Simulation summary

compound, space group, case, method, remark, result
"O vacancy in the near-interface region of the SiO₂/4H-SiC stack with polar interfaces, model 3", -, "0.6 Å into the amorphous SiO2 from interface 2, the C face, (000-1), of 4H-SiC against SiO2, total charge +1, reaction: among the atoms of Si-H-C, a step that breaks C-H and Si-H and forms C-Si and O-H", HISS, one path at one site in one model; a more direct path may be much lower; the products have a lower arrangement; not checked against measurements, reverse activation energy 1.19 eV
unsupported 6-cation-layer Hf₀.₅Zr₀.₅O₂ (101) slab cleaved from the tetragonal P42/nmc phase, -, "indexed with a 3.6 × 3.6 × 5.2 Å unit cell, Hf and Zr alternating plane by plane, unpassivated faces, 2 Dy at Hf sites plus 1 vacant O site per 45 Å² cell, dopants in the outermost cation layer", LDA on r2SCAN+rVV10 geometries, the same calculation in r2SCAN+rVV10 missed its lab check; the doped film is only metastable; the doped film is only metastable with the dopants in the middle; includes a rearrangement of a face with the dopants in the middle, "energy change on moving Dy from the film's middle to the site, negative if favorable -0.550 eV per Dy"
ZB InP, -, "Mg_In-P_In pair, charge -1, C1 symmetry, local vibrational mode: the 13th highest of 14 found about its light atoms, in a phonon gap", DFT-r2SCAN, further local modes may be missing, fraction of the mode's kinetic energy localized on the defect's Mg atom 0.32; fractional contribution to the mode kinetic energy from a P neighbour 2.56 Å away from the Mg of the defect 0.09; mode KE fraction on one P at 2.51 Å from defect Mg (higher of 2 values) 0.07; fraction of the mode's kinetic energy on a nearby In atom (larger contribution of 2 such atoms) 0.07; mode KE fraction on one P at 2.51 Å from defect Mg (lower of 2 values) 0.03; squared amplitude of the mode's normalized mass-weighted eigenvector on one P atom 2.23 Å from the defect's P 0.02
TiSi, #62, "migration of the palladium interstitial, cell edges ordered b < c < a", PBEsol on r2SCAN geometries, not checked against measurements, "energy barrier for migration parallel to [010] 1.58 eV; 3D migration barrier 1.82 eV; solution energy at the highest saddle point, relative to bulk Pd 4.62 eV"
"vacant O site with 2 of the surrounding O atoms replaced by 2 N near the SiO₂/InGaZnO₄ interface (both amorphous, model 2)", -, 6.6 Å into the a-InGaZnO₄ from interface 1, DFT-r2SCAN, one site in one model; a nearby site is lower; a lower state of another sort isn't counted; a lower structure may be missing; involves a charge at which two N have bonded as N2 or its anion; includes a wider rearrangement of the stack; an unsure charge correction; not checked against measurements, "passivation reaction energy (negative if exothermic) exchanging atoms with N₂ molecules and O₂ molecules, Fermi level at mid-gap of amorphous InGaZnO₄ 1.80 eV"
HfS2 (P-3m1) with N on 1.04% of the S sites (3.1×10²⁰ cm⁻³), -, "bulk layered crystal, periodic array of neutral dopants, at the undoped r2SCAN+rVV10 lattice, no spin-orbit coupling", LAK on r2SCAN+rVV10 geometries, not checked against measurements, rigid-band E_V − E_F of the undoped host at the same hole density 0.063 eV; rigid-band density of states at the Fermi level of the undoped host at the same hole concentration 4.7e+21 per eV per cm³
reaction cyclo[C(CH₃)CH(SiI₂)CHCHCH]* → (MeCp)* + SiI₂* on Sc/Si-terminated ScSi(010) (axes c < a < b), -, -, r2SCAN+rVV10//rev-vdW-DF2, the same calculation in rev-vdW-DF2 missed its lab check; a reactant or product has no intact minimum, forward activation barrier from the adsorbed reactant 0.37 eV
Si_S point defect in suspended monolayer 1T-ZrS₂, -, -, r2SCAN+rVV10, "depends on the cell's size; a carrier spreads over the cell; a lower bound, as the guest's own compounds aren't counted; not checked against measurements", "formation energy of the neutral defect under Zr-rich conditions, with μ_Si referenced to diamond-structure Si 2.16 eV; formation energy of the neutral defect under S-rich conditions, with μ_Si referenced to diamond-structure Si 4.76 eV"
bare Al(111) surface, -, "ordered monolayer of the phosphonic acid C18H39O3P (R-PO(OH)2 → RPO3* + H2, R = octadecyl), grafting density 3.63 molecules/nm², 1 per simulation cell", optB88-vdW on rev-vdW-DF2 geometries, not checked against measurements; a thicker slab binds a little more weakly, monolayer formation energy per molecule from the uncoated substrate and the vapor (negative values favorable) -5.44 eV
gas-phase reaction Al(CH3CH(CH3)O)(CH3)2 + Si(OH)2(OSiH3)2 → Al(OSi(OH)(OSiH3)2)(CH3)2 + CH3CH(CH3)OH, -, second reactant: a molecular model of a geminal silanol; surface modeled: silica, collision-limit rate theory on PBE0-D3(BJ)//ωB97X-D3(BJ), "not checked against measurements; no saddle was found, and the real rate may be far lower; the pair has a much lower bound form, so the molecule may stay on the site instead; the new group bends back onto the metal, which a surface may not allow", upper bound on log10(k_∞/cm³ molecule⁻¹ s⁻¹) at 100 °C -9.6; upper bound on log10(k_∞/cm³ molecule⁻¹ s⁻¹) at 200 °C -9.5; upper bound on log10(k_∞/cm³ molecule⁻¹ s⁻¹) at 300 °C -9.5; upper bound on log10(k_∞/cm³ molecule⁻¹ s⁻¹) at 400 °C -9.4
gaseous ScCl3(thf), -, name: trichloro(tetrahydrofuran)scandium, binary-encounter-Bethe (BEB) theory on Hartree-Fock orbitals with an ωB97M-V threshold, not checked against measurements, "k_ion (Maxwellian electrons, k_BT = 2 eV) 3.3e-16 m³/s; k_ion (Maxwellian electrons, k_BT = 3 eV) 3.4e-15 m³/s; k_ion (Maxwellian electrons, k_BT = 5 eV) 2.6e-14 m³/s; k_ion (Maxwellian electrons, k_BT = 10 eV) 1.5e-13 m³/s"
"B-doped InGaZnO₄ (R3m, 25% of Zn sites substituted, 3.1×10²¹ cm⁻³)", -, "Ga/Zn layer-ordered crystal, periodic neutral dopants on C_s sites, pristine r2SCAN cell, no SOC", HSE06 on r2SCAN geometries, "not checked against measurements; the host is distorted throughout the cell; another form is close in energy, and other methods may prefer it", impurity potential seen by electrons 2.69 eV from E_C at a crystal momentum transfer of 1.12 Å⁻¹ (rms matrix element × V_cell) 60 eV Å³
non-crystalline In-Zn oxide of metal composition In:Zn = 1:5, -, "O atom (bonded to 4 Zn; 2.99 Å from the defect) at an O vacancy (charge 0; the missing O was bonded to 1 In and 3 Zn; nearest metals Zn at 1.5 Å, Zn at 2.0 Å, Zn at 2.4 Å, In at 2.5 Å and Zn at 3.1 Å)", LAK on r2SCAN geometries, such values missed their lab check; a learned potential made the glass, ¹⁷O C_Q 1.32 MHz
O vacancy close to the GaN(0001)/Al₂SiO₅ interface, -, "1.5 Å from interface 2 into the amorphous Al₂SiO₅, N-polar (0001̄) GaN/Al₂SiO₅ interface, site with 2 Al + 1 Si neighbours", DFT-HSE06, one site in one model; the defect moves or rebonds away from this site; its rebonding leaves an atom further out short of a bond, net spin magnetic moment in charge state +2 0.00 μ_B; closest Al–Al distance across the vacancy at charge +2 2.81 Å
SiH4 adsorbed on Si-terminated PtSi(011) (axes b < a < c) precovered with 4.4 PF3 per nm², -, slab area 1.58 × 10⁻¹⁴ cm² per cell, RPBE//rev-vdW-DF2, the same calculation in rev-vdW-DF2 missed its lab check on clean surfaces; the layer rearranges into a lower form than its reference; the search may have missed a lower arrangement of the layer, binding energy to the surface (negative if bound) 0.18 eV; change in adsorption energy relative to the clean surface (positive = weaker binding) 0.06 eV
C on Ga's site with added H near the interface of Al2O3 on GaN(0001), -, "3.3 Å deep in GaN, interface 1, Ga-face (0001) GaN/Al₂O₃", TASK, one site in one model; one charge is only metastable; the passivant doesn't stay bonded at the defect; includes a wider rearrangement of the stack; the same calculation in HSE06 missed its lab check, "ε(+3/+2) − E_VBM, GaN -1.14 eV"
bilayer of GaSe-type GaInS2 (S-In-Ga-S from the bottom) on GaSe-type GaInS2 (S-Ga-In-S from the bottom) sliding from AbbA BccB to AbbA CaaC stacking, -, "stacking listed bottom to top, anions in uppercase", r2SCAN+rVV10, not checked against measurements, "cell parameter a (kept at the isolated-layer value) 3.709 Å; magnitude of the electrostatic potential step across a lone GaSe-type GaInS2 layer on this lattice 0.405 V; change in the electrostatic potential jump, upper minus lower vacuum -4.9 mV; 2D ferroelectric polarization (half the magnitude of the out-of-plane dipole change per area on switching) 0.022 pC/m; layer-layer binding energy 15.19 meV/Å²; activation energy for interlayer sliding 14.37 meV per unit cell"
CaF2(111), -, "reaction Ca(C2H5)* + F* + C2H6(g) → Ca(C2H5)2* + HF(g) at a top Ca atom (originally bonded to 7 F), 1.52 nm² cell", r2SCAN+rVV10, not checked against measurements, reaction energy of the ligand uptake step 3.35 eV
clean CoSi₂(111) surface with Si–Co–Si trilayer termination, -, "surface Si atom (bonded to 3 Co and Si, and to Ni of the adsorbate; 0.1 Å above the adsorbate-free surface's top heavy atom) beside intact adsorbed NiCp2, adsorbate coverage of 0.91 per nm²", PBEsol ΔSCF on r2SCAN+rVV10 geometries, "its lab check passed, but had no case like this; partly dissociated, with a bond stretched by over 18%", "E_B(Si 2p3/2) (E_F = 0, calibrated to one experimental line) 99.12 eV; Si 2p3/2 BE shift from the substrate signal -0.46 eV"
bond-breaking step HCOOH* → COOH* + hydrogen adatom on iridium (211) with a preadsorbed CH₂CHCH₂ density of 1.8 nm⁻², -, slab area 1.09 × 10⁻¹⁴ cm² per cell, RPBE//rev-vdW-DF2, -, forward activation barrier from the adsorbed reactant 0.16 eV; reverse reaction barrier with respect to separately adsorbed products 1.16 eV
CH₃CHNH(ads) → CH₃CNH(ads) + H(ads) on the Pt(111) surface, -, -, harmonic transition-state theory on optB88-vdW//rev-vdW-DF2, the same calculation in rev-vdW-DF2 missed its lab check on barriers, log10 of the rate constant of the forward reaction in s⁻¹ at 200 °C 8.1; log10 of the rate constant of the forward reaction in s⁻¹ at 300 °C 9.1; log10 of the rate constant of the forward reaction in s⁻¹ at 400 °C 9.9; log10 of the backward rate constant in site⁻¹ s⁻¹ at 300 °C and unit coverages 3.7; log10 of the reactive uptake coefficient per gas-surface collision at T = 300 °C 0.0
phosphorus substituting for silicon with added hydrogen close to the interface between Si₂N₂O and Si(001), -, "3.5 Å deep in Si, measured from interface 1", TASK, one site in one model; an unsure charge correction; the same calculation in HSE06 missed its lab check, "ε(+2/+1) − E_VBM, Si 0.52 eV"
W substituting for Al at the Σ5 (210)[001] symmetric tilt grain boundary in CsCl-type RuAl, -, "substituting for Al 3.5 Å from the boundary plane, one solute atom per 1.19 nm²", DFT-r2SCAN, not checked against measurements, E_seg relative to a substitutional site in bulk RuAl (negative if bound) 0.27 eV
"InMe3 adsorbed on hydroxylated monoclinic ZrO2(001), with 7.5 bridging OH per nm²", -, associative (non-dissociative) adsorption at 0.93 nm⁻², r2SCAN+rVV10, -, net charge of the adsorbed species by Bader partitioning -0.03 e; change in vacuum level on adsorption 0.20 eV
ZrSiO₄, #141, Mg_Si, G0W0 from r2SCAN + r2SCAN relaxation energies, the host's gap may be too narrow; the carriers probably lie mostly on the host's atoms; not converged with the cell's size; not checked against measurements, charge-state transition level (+2/+1) referenced to the VBM 1.54 eV
Rh, #225, "vacancy-mediated migration of potassium, substituting for Rh, as a complex with a vacant Rh site", PBEsol on r2SCAN geometries, not checked against measurements, "3D migration barrier 2.12 eV; energy of the highest solute–vacancy exchange transition state above the lowest-energy solute–vacancy pair 0.01 eV; vacancy–solute binding energy, positive for attraction 0.94 eV"
Ar at the (10-12)[1-210] symmetric tilt grain boundary in hcp Ru, -, "substituting for Ru 2.9 Å from the boundary plane, one solute atom per 0.69 nm²", DFT-r2SCAN, this method missed its lab check, segregation energy relative to a substitutional site in bulk Ru (negative = favorable segregation) -0.61 eV
additional Br atom in a-Ta₃₆Si₁₄N₅₀, -, "in one cell, at the highest saddle of the easiest endless path, with nearby atoms Si 2.30, Ta 2.48, N 2.53, Ta 2.60, N 2.63, Ta 2.70, Ta 3.01 Å away", DFT-r2SCAN, "a learned potential made the glass; no mode is imaginary here, as the unstable one also moves the host", "vibration frequency of the softest of the three bromine modes in a static host 112 1/cm; Br local vibrational mode (LVM) frequency (middle of three, fixed host) 190 1/cm; wavenumber of the highest of three localised bromine modes in a rigid host 283 1/cm"
"SiO₂ (amorphous, free surface OH: 1.4 nm⁻²)", -, "etch step (*O)Si(OH)3 + H2O(g) + H2O(g) → *OH + H2O(g) + Si(OH)4(g) (H2O breaking the last Si-O back bond, with a second H2O as the proton's relay; once the site has reacted with 2 H2O), four-coordinate Si site, Si-O = 1.62/1.62/1.63/1.64 Å in the initial state, 1.64 Å bond dissociates, 1.45 nm² periodic cell", r2SCAN+rVV10, "one patch of a glass that a learned potential made; one site of one small amorphous model; the surface is metastable, as it has a lower form", ZPE correction to the activation energy from the adsorbed state -0.06 eV; change in zero-point energy from the separated reactants to the transition state 0.18 eV; vibrational zero-point term in the energy of co-adsorption of both unreacted molecules 0.25 eV; change in zero-point energy from isolated reactants to isolated products 0.01 eV
4H-SiC, -, "scandium dopant on a silicon site next to a vanadium dopant on a silicon site, on two quasi-cubic Si lattice sites, total spin moment 0 μB in the 0 charge state and 1 μB in the -1 charge state, a metastable rather than ground state in the 0 charge state", HISS, such values missed their lab check, emission bandwidth at 0 K for electron capture by a center of charge 0 0.45 eV; FWHM at 0 K of the luminescence from hole capture by a centre of charge -1 0.44 eV
clean AlN (101̄0), -, "neutral As atom on N's site, slab model with a 1.23 nm² lateral cell", rev-vdW-DF2//r2SCAN+rVV10, r2SCAN+rVV10 missed its lab check; includes a rearrangement of the surface, "subsurface segregation energy from layer 6 to layer 3, negative if favored -0.56 eV"
GaN, P63mc, "ordered alloy with Sc on 1 of 8 Ga sites, wurtzite structure, neutral Ga7ScN8 cell of symmetry P3m1", DFT-r2SCAN, good to about 1 Å³, ΔV per Sc atom vs. the undoped host 5.7 Å^3